## amorphous SiO2 with 4.1 OH per nm², etch step (*O)2SiF2 + CHF3(g) → (*O)SiF3 + *OCHF2 (CHF3 breaking the Si-O back bond; once the site has reacted with 1 HF), at the Si that starts bonded to F at 1.57, F at 1.58, O at 1.60 and O at 1.61 Å, whose 1.61 Å bond breaks, 1.45 nm² cell
r2SCAN+rVV10 results
remark: one patch of a glass that a learned potential made; one site of one small amorphous model; the surface is metastable, as it has a lower form; charges from the smooth valence density
q_Bader summed over the atoms from the gas (adsorbed product state): -0.25 e